Calculated properties

Calculations on a (101̄0) slab of alpha-NiS (P6₃/mmc) (11.9-Å-thick slab) with PBE yield a work function of 5.38 eV. Calculations on a (111) slab of cubic Sn₂Ag (Fm3̄m) (3.9-Å-thick slab) with PBE yield a work function of 4.18 eV. Calculations on the (10-10) surface of MnNbAs2 (P-3m1) (12.4 Å film) with PBEsol yield a work function of 4.86 eV. Calculations on a (001) slab of rocksalt GaN (6.4-Å-thick slab) with WC yield a work function of 4.78 eV. In the lab, GaN (P63mc) shows a work function of 4.1 eV. Calculations on a (110) slab of MgAgAs-type PbAuY (7.1-Å-thick slab) with r²SCAN yield a work function of 4.10 eV. Calculations on a (001) slab of tetragonal SnSrP (P4/nmm) (8.9-Å-thick slab) with PBEsol yield a work function of 4.59 eV. Calculations on a sheet of WSSe (R3m) (4 layers) with LDA+SOC (remark: doubtful) yield a work function of 5.89 eV. With WC, we obtain for the (110) surface of Fe2CoPd (P4/mmm) (7.8 Å film) a work function of 4.74 eV. With PBE, we obtain for a (010) slab of orthorhombic ordered NiGe₀.₅Si₀.₅ (Pmc2₁) (11.2-Å-thick slab) a work function of 4.17 eV. With vdW-DF-C09, we obtain for a free-standing 2D crystal of hexagonal HfTe₂ (P6₃mc) (3 monolayers) a work function of 4.85 eV. Calculations on a (110) slab of tetragonal Al₂CuCo (P4/mmm) (8.0-Å-thick slab) with rev-vdW-DF2 yield a work function of 4.88 eV. With WC, we obtain for a (112̄0) slab of rhombohedral ordered Ga₀.₁₂₅Al₀.₈₇₅ (R3̄m) (6.9-Å-thick slab) a work function of 3.87 eV. With HSEsol, we obtain for a (110) slab of monoclinic TaAsP (C2/m) (12.3-Å-thick slab) a work function of 5.14 eV. Calculations on Si replacing Ga (site 2 of 3) in a sheet of GaTe (x_Si = 16.7%) with PBEsol (remark: doubtful) yield a work function of 3.42 eV. With PBE, we obtain for a (112̄0) slab of trigonal Al₂Ni₃Ti (P3̄m1) (4.1-Å-thick slab) a work function of 4.30 eV. Calculations on a (112̄0) slab of rhombohedral VNbCO (R3m) (9.1-Å-thick slab) with r²SCAN yield a work function of 3.68 eV.